compound & symmetry & method & paramagnet's gap by DMFT [eV] & mass enhancement by DMFT & electronic heat capacity coefficient γ by DMFT, per formula unit [mJ/(mol K²)] & largest instantaneous local moment along one axis by DMFT [μB] & paramagnet's largest lasting local moment along one axis by DMFT [μB] \\
\hline
TiNb$_{3}$C$_{4}$ & #65 & PBEsol+DMFT at 600 K with a fixed double counting, paramagnetic & 0.0 & 1.07 & 7.7 & 1.65 & 0.07 \\